First-principles data

At the r2SCAN+U level, Cd5V3O(PO4)6 (space group C2/c) shows a hole effective mass along the b axis of 10 mₑ.
According to r2SCAN+U+rVV10, Al2VBr8 (space group C2/m) has a hole effective mass along the b axis of 26 mₑ.
According to r2SCAN+rVV10, RbSrTaS4 (space group P21/m) has a hole effective mass along the b axis of 0.56 mₑ, a hole mass m_h at 18 degrees from [10−1] of 3.7 mₑ and a hole mass m_h at 3 degrees from [101] of 12 mₑ.
At the r²SCAN level, CsTmMo2O8 (space group P-3m1) shows a hole effective mass in the ab plane of 4.1 mₑ and a hole effective mass along [001] of 4.8 mₑ.
At the r2SCAN+rVV10 level, Na3La2NpTe6 (space group C2/m) shows a hole band mass in a direction inclined at 13° to [100] of 1.5 mₑ, a m* of holes at 13° from the normal to (001) of 4.5 mₑ and a hole effective mass along the b axis of 27 mₑ.
According to r2SCAN+rVV10, K2Cd2Te2Se (space group C2/m) has a hole effective mass along the b axis of 0.38 mₑ, a m* of holes at 26° from the normal to (001) of 3.0 mₑ and a hole mass m_h at 6 degrees from [10−1] of 6.1 mₑ.
According to r2SCAN+rVV10, C7H11NOS (space group P-1) has a m_h* along a of 2.3 mₑ and a hole mass m_h at 11° off the b-axis of 30 mₑ.
According to r²SCAN, CsRb2TiF7 (space group P4/mbm) has a hole effective mass along [001] of 0.80 mₑ.
At the r²SCAN level, KInF4 (space group Pnma) shows a hole effective mass along [001] of 5.7 mₑ, a m_h* along a of 8.0 mₑ and a hole effective mass along the b axis of 12 mₑ.
According to r²SCAN, Sr3C3H2 (space group Cmcm) has a m_h* along a of 0.97 mₑ, a hole effective mass along [001] of 10 mₑ and a hole effective mass along the b axis of 25 mₑ.
According to r²SCAN, magnetoplumbite-type PbGa12O19 has a hole effective mass in the ab plane of 2.9 mₑ.
According to r2SCAN+rVV10, Cs8OCl3F3 (space group R-3m) has a hole effective mass in the ab plane of 17 mₑ.
At the r²SCAN level, Ba5(AsO4)2(SO4)S (space group Pm) shows a hole effective mass along the b axis of 0.52 mₑ.
According to r2SCAN+U, MnCO3 (space group Pnma) has a hole effective mass along the b axis of 1.7 mₑ, a hole effective mass along [001] of 2.0 mₑ and a m_h* along a of 5.7 mₑ.
At the r2SCAN+rVV10 level, Tl3PmAc2Se6 (space group C2/m) shows an effective hole mass along the ab-plane normal of 0.24 mₑ, a m_h* along a of 0.43 mₑ and a hole effective mass along the b axis of 0.43 mₑ.
At the r²SCAN level, NaSbCl2F4 (space group P42/m) shows a hole effective mass in the ab plane of 4.3 mₑ.